Computed values

Q: What does PBEsol (partly with r2SCAN force constants) + T-matrix and Boltzmann transport give for Ti_{Si} in 4H-silicon carbide (4H phase, k-type Si position, uncharged, defect conc. 1E20/cm3) (remark: the same calculation in r2SCAN missed its lab check; from a small supercell, whose images affect the defect strongly)?
A: The average phonon-defect scattering rate at 2 THz due to force-constant changes only is 0.21 ns⁻¹, the average phonon-defect scattering rate at 3 THz due to force-constant changes only is 1.1 ns⁻¹, the average phonon-defect scattering rate at 4 THz due to force-constant changes only is 3.7 ns⁻¹, the average phonon-defect scattering rate at 6 THz due to force-constant changes only is 36 ns⁻¹, the average phonon-defect scattering rate at 8 THz due to force-constant changes only is 87 ns⁻¹ and the average phonon-defect scattering rate at 12 THz due to force-constant changes only is 30 ns⁻¹.

Task: estimate the ωB97M-V//ωB97X-D3(BJ) result for gaseous WOCl4(C2H4) (name: tetrachloro(ethylene)oxotungsten).
Answer: energy change of the cation on relaxation from the neutral geometry (with rearrangement) -1.18 eV and energy change on structural relaxation of the anion after vertical electron attachment -0.28 eV

Task: estimate the transition-state theory on rev-vdW-DF2//r2SCAN+rVV10 result for bis(cyclopentadienyl)dihydridomolybdenum adsorbed on OH/NH-covered β-Si3N4(0001), with 6.0 OH nm⁻² and 6.0 NH nm⁻² (1.50 nm² surface unit cell, gas-phase pressure of 10 Pa) (remark: not checked against measurements; the slab has a lower form).
Answer: log10 θ_mol,eq (fractional, non-reactive) at 250 °C -7.2

Task: estimate the rev-vdW-DF2 result for CCHCHCHCHC/TiSi(210) (Si termination, lattice parameters b < c < a) (remark: this method missed its lab check).
Answer: formation energy referenced to gas-phase CH4 and H2 6.62 eV

Q: What does r2SCAN+rVV10 give for a t-Hf0.5Zr0.5O2 (101) slab in vacuum (P42/nmc, 8 cation layers) (top and bottom each with 4 replacement(s) of one O by 2 F per 45 Å² cell, alternating atomic layers of Hf and Zr, (hkl) in the 3.6 × 3.6 × 5.2 Å setting) (remark: not checked against measurements; the film left that phase as it relaxed, and what it became depends on the search)?
A: The d_1,2 (cation layers numbered from the higher-E_vac surface) is 3.200 Å, the d_2,3 (cation layers numbered from the higher-E_vac surface) is 2.969 Å, the d_3,4 (cation layers numbered from the higher-E_vac surface) is 2.983 Å, the d_4,5 (cation layers numbered from the higher-E_vac surface) is 2.989 Å, the d_5,6 (cation layers numbered from the higher-E_vac surface) is 2.988 Å and the d_6,7 (cation layers numbered from the higher-E_vac surface) is 2.967 Å.

Task: estimate the RPBE result for a 3-atom Ta cluster on TiN(111), with a full layer of O in the places of the next N (lowest form found, unreacted with the surface) (remark: the same calculation in r2SCAN+rVV10 missed its lab check; rests on an intact structure that is metastable against reacting with the surface; an idealized termination).
Answer: binding energy per atom relative to isolated adatoms (positive = bound) -0.37 eV, energy to remove one atom from the cluster as an isolated adatom 0.78 eV, E_form per atom (vs. bulk metal) 2.56 eV and average energy per atom needed to remove all atoms of the cluster from the surface to vacuum as free atoms 4.91 eV

Task: estimate the r²SCAN result for an O atom (bonded to 1 In, 1 Ga and 1 Zn; 3.63 Å from the defect) at an O vacancy (charge +2; the missing O was bonded to 1 Ga and 3 Zn; nearest metals Zn at 1.8 Å, Ga at 2.0 Å, Zn at 2.8 Å, Zn at 2.8 Å and In at 3.5 Å) in amorphous InGaZnO4 of low density (5.24 g/cm³) (remark: such values missed their lab check; a learned potential made the glass; includes a lasting rearrangement of the glass).
Answer: ¹⁷O NMR quadrupolar coupling parameter C_Q 4.98 MHz and EFG asymmetry parameter η 0.10

Q: What does ωB97M-V//ωB97X-D3(BJ) give for the gas-phase dissociative electron attachment e⁻ + AlMe2(OMe) → AlMe(OMe)⁻ + CH3 (remark: not checked against measurements)?
A: The thermochemical threshold at 0 K is 2.47 eV.

Q: What does ωB97X-D3(BJ) give for gaseous BFCl⁺ (singlet, cation of: chlorofluoroboron)?
A: The ZPE correction is 0.209 eV.

Q: What does HISS give for H interstitial in amorphous In-Ga-Zn-O (In:Ga:Zn = 1:1:2) (structure 3, 162 atoms per cell, E_F = E_C, μ = ½E(H2)) (remark: a learned potential made the glass; not checked against measurements; includes a lasting rearrangement of the glass)?
A: The formation energy of the charge -1 defect at its most stable site as an OH group with two electrons trapped alongside is 0.28 eV.

Q: What does ωB97M-V//ωB97X-D3(BJ) give for the gas-phase dissociation Mn(MeCp)(CO)⁺ → Mn(MeCp) + CO⁺ (remark: not checked against measurements)?
A: The ΔE_diss(0 K) is 8.88 eV.

Task: estimate the a collision-limit estimate on CCSD(T)//PBE0-D3(BJ) result for the gas-phase reaction Zr(NMe2)3(OtBu) → Zr(NMe2)3 + OtBu (remark: not checked against measurements).
Answer: upper bound on log10(k∞/s⁻¹) at 200 °C -36.0, upper bound on log10(k∞/s⁻¹) at 300 °C -26.3 and upper bound on log10(k∞/s⁻¹) at 400 °C -19.4

Q: What does RPBE give for Nb in Im-3m (remark: not checked against measurements)?
A: The total Fermi surface area, summed over both spins is 76.1 Å⁻², the average carrier speed at the Fermi level is 6.50 ×10⁵ m/s and the electronic density of states at the Fermi energy, N(E_F) is 1.52 states/(eV atom).

Task: estimate the B3LYP-D4/C-PCM with no outer waters result for [TeOF2(OH)3]⁻ in aqueous solution (singlet with an octahedral ligand arrangement).
Answer: O–H bond length for the most positively charged H 0.975 Å, zero-point energy correction 122.5 kJ/mol and coordination number of Te 6

Task: estimate the HISS result for O_{i} in monoclinic hafnium oxide (μ_tot(q = -1) = 1 μB, μ_tot(q = -2) = 0 μB) (remark: one charge is never the lowest (negative U); the host also self-traps holes; such values missed their lab check).
Answer: 0 K emission peak width (FWHM) for capture of a VBM hole by the -2 charge state 0.55 eV

Task: estimate the RPBE//rev-vdW-DF2 result for CH3CNHCH2 adsorbed on the Ru(10-15) surface (remark: the same calculation in rev-vdW-DF2 missed its lab check).
Answer: ΔE_f (vs. CH4(g), NH3(g), H2(g)) 3.34 eV